Calculated properties

- AlCpI2 adsorbed on Al/Cu-terminated θ-CuAl2(101): rev-vdW-DF2 shortest Al–Cu bond length between adsorbate and surface 2.33 Å, shortest aluminum-aluminum bond from adsorbate to surface 3.12 Å, shortest I–Al bond length between adsorbate and surface 2.76 Å, Al–C bond distance in the adsorbate 2.09 Å, longest C-C bond length in the adsorbate 1.46 Å, max. Al-I bond length (adsorbate) 2.85 Å